ordered Ba0.5Sr0.5HfO3 (P4/mmm) (+2% uniaxial strain along [110]) was studied in RPBE, where its mean atomic volume equals 15.0 Å^3/atom. Sr2TiRuO6 (P4/mmm) (+3% uniaxial strain along [100], other dimensions held) was studied in SevenNet-l3i5 (machine-learned potential), where its energy relative to the unstrained structure equals 8.927 meV atom⁻¹ and its uniaxial stress (+ tensile, − compressive) equals 7.515 GPa. In3Ga2AlN6 (P3m1) (+0.5% uniaxial strain along [0001]) was studied in PBEsol, where its energy relative to the unstrained structure equals 0.271 meV atom⁻¹ and its uniaxial stress (+ tensile, − compressive) equals 1.428 GPa. ScTaB4 (Pmmm) (-0.5% biaxial strain in the (001) plane) was studied in PBEsol, where its DOS within ~0.2 eV of EF equals 0.114 states/eV per atom. Within WC, a 2D form of ZrS2 (+1.5% biaxial strain in its plane) is found to have a theoretical minimum direct energy gap of 1.021 eV. As measured, unstrained NiAs2 (β, rammelsbergite, marcasite type, Pnnm) has a band gap of 0.05 eV (ceramic, approximate thermal gap from 400-500 K data, sintered sample, resistivity versus temperature). rammelsbergite (NiAs2) (Pnnm) (+3.6% uniaxial strain along [010]) was studied in r2SCAN, where its theoretical E_gap equals 0.00 eV. Within LDA, Pb2ZnCl6 (I4/mmm) is found to have a theoretical E_gap of 1.97 eV. CsRbSnF6 (P3m1) was studied in GLLB-SC, where its direction-averaged hole mass mh (harmonic mean) equals 1.544 mₑ.